First-principles data

r2SCAN on r2SCAN+rVV10 geometries run on uncovered (0001) face of cobalt, surface Co atom (bonded to 9 Co, and to C and Mo of the adsorbate; level with the adsorbate-free surface's top heavy atom) beside intact adsorbed Mo(CO)6, coverage 1.19 × 10¹⁴ cm⁻² (remark: at best metastable, as a reacted form is lower) finished: Bader effective charge of cobalt in the ground state = -0.03 e, Co Bader charge (core-hole state, incl. hole charge) = -0.10 e, ground-state μ_spin(Co) = 1.46 Bohr magnetons, spin magnetic moment localised on the cobalt site with the core-level vacancy present = 0.28 Bohr magnetons
r2SCAN on r2SCAN+rVV10 geometries run on bare CoSi2(111), ending in a Si-Co-Si trilayer, surface Co atom (bonded to 7 Si, and to Sn of the adsorbate; 0.3 Å below the adsorbate-free surface's top heavy atom) beside intact adsorbed Sn(NMe2)4, coverage 0.91 per nm² (remark: partly dissociated, with a bond stretched by over 18%; at best metastable, as a reacted form is lower) finished: Bader effective charge of cobalt in the ground state = -0.83 e, Co Bader charge (core-hole state, incl. hole charge) = -0.61 e